Q: What does HSE06+D3(BJ) give for C6H9N3O2 [P21]?
A: The electron effective mass is 3.48 mₑ.